Calculated properties

| compound | space group | system | functional | remark | energy of substitution [eV] |
|---|---|---|---|---|---|
| trigonal Ga5AlN5As | P3m1 | Zn substituting for Ga (site 1 of 5), 1 in 20 | DFT (r2SCAN) | doubtful | 0.11 |
| Al4Zr2C5 | R-3m | Cl substituting for C (next to 3 Al and 3 Zr), 1 in 20 | hybrid DFT (HSE06) | - | -0.17 |
| tetragonal Ta4AlSi | I422 | W substituting for Ta, 1 in 16 | DFT (PBEsol) | - | 0.61 |
| monoclinic Sn3Ge3Si10 | Cm | Ga substituting for Ge (site 1 of 3), 1 in 6 | PET-OMAD-S (machine-learned potential) | - | 0.18 |
| trigonal HfZr3STe7 | P3m1 | Lu substituting for Hf, 1 in 4 | rVV10 | - | -0.69 |
| rock-salt ScSe | Fm-3m | Co substituting for Sc, 1 in 16 | DFT (PBEsol) | doubtful | 1.64 |
| monoclinic Au3Cd5 | C2/c | Sn substituting for Cd (6-fold site), 1 in 20 | optPBE-vdW | doubtful | 0.42 |
| tetradymite-type Sb2SeTe2 | - | Bi substituting for Se, 1 in 7 | r2SCAN+rVV10 | - | 1.58 |
| orthorhombic MoW2O8 | Amm2 | Nb substituting for W (7-fold site), 1 in 6 | SOGGA11 | - | -2.15 |
| monoclinic MgCd3Hg2Te6 | C2 | In substituting for Hg (site 2 of 2), 1 in 6 | hybrid DFT (HSE06) | doubtful | 0.41 |
| Y3Sc2Al2N7 | C2/m | S substituting for N (next to 3 Al and 3 Y), 1 in 21 | DFT-LDA | doubtful: it includes the strain energy of another functional's geometry | 0.48 |
| monoclinic Hf2InTe4 | P2/m | Nb substituting for Hf (site 1 of 2), 1 in 8 | vdW-DF-C09 | doubtful: it includes the strain energy of another functional's geometry | 1.33 |
| tetragonal B5N2P2As | I-4m2 | Al substituting for B (next to 2 N), 1 in 25 | hybrid DFT (HSE06) | doubtful: it includes the strain energy of another functional's geometry | -0.17 |
| hexagonal Mg4IrRhSn2 | P-6m2 | Ni substituting for Rh, 1 in 4 | hybrid DFT (HSE06) | doubtful | 0.90 |
| orthorhombic ZrAuGa | Pnma | Pb substituting for Ga, 1 in 8 | WC | doubtful: it includes the strain energy of another functional's geometry | 1.58 |
| rhombohedral Cd3Zn4S3Te4 | R3m | Se substituting for S (site 2 of 3), 1 in 9 | hybrid DFT (HSE06) | doubtful: it includes the strain energy of another functional's geometry | 0.00 |